Computed values

MFM capacitor at V = 0 (film: Pca21 Hf0.5Zr0.5O2 (111), both electrodes: Ru (0001)), 6 cation planes thick, ordered alloy, hcp Ru strained to fit the film, abrupt single-domain model, polarization counted from cubic fluorite, with 1/4 O removed for each outermost cation at its top interface, polarized away from the top interface, at the interface that the polarization points toward; r²SCAN+rVV10 (remark: not checked against measurements); areal density of contacts from the film's O to the electrode's Ru: 6.6 per nm²; shortest length of contacts from the film's O to the electrode's Ru: 2.04 Å; mean length of contacts from the film's O to the electrode's Ru: 2.09 Å; areal density of contacts from the film's Zr to the electrode's Ru: 17.7 per nm²; shortest length of contacts from the film's Zr to the electrode's Ru: 2.94 Å; mean length of contacts from the film's Zr to the electrode's Ru: 3.40 Å